Calculated properties

Formula, System, Functional, Remark, Result
single gas-phase pair of neutral F and Ca atoms, "lowest electronic state found, spin-unrestricted", scalar-relativistic Hartree-Fock, unlike r2SCAN's, difference between the numbers of majority- and minority-spin electrons at 0.35 Å 3
single gas-phase pair of neutral O and Cr atoms, "lowest electronic state found, spin-unrestricted", scalar-relativistic MP2, unlike r2SCAN's, difference between the numbers of majority- and minority-spin electrons at 0.6 Å 0.00; difference between the numbers of majority- and minority-spin electrons at 1.2 Å 2; difference between the numbers of majority- and minority-spin electrons at 1.3 Å 2
single gas-phase pair of neutral Be and C atoms, "lowest electronic state found, spin-unrestricted", scalar-relativistic Hartree-Fock, unlike r2SCAN's, difference between the numbers of majority- and minority-spin electrons at 1 Å 2; difference between the numbers of majority- and minority-spin electrons at 1.1 Å 4; difference between the numbers of majority- and minority-spin electrons at 1.2 Å 4
single gas-phase pair of neutral Zr and Os atoms, "lowest electronic state found, spin-unrestricted", scalar-relativistic r2SCAN, -, difference between the numbers of majority- and minority-spin electrons at 0.9 Å 0.00; difference between the numbers of majority- and minority-spin electrons at 1 Å 0.00; difference between the numbers of majority- and minority-spin electrons at 1.1 Å 0.00; difference between the numbers of majority- and minority-spin electrons at 1.2 Å 0.00; difference between the numbers of majority- and minority-spin electrons at 1.3 Å 0.00; difference between the numbers of majority- and minority-spin electrons at 1.4 Å 0.00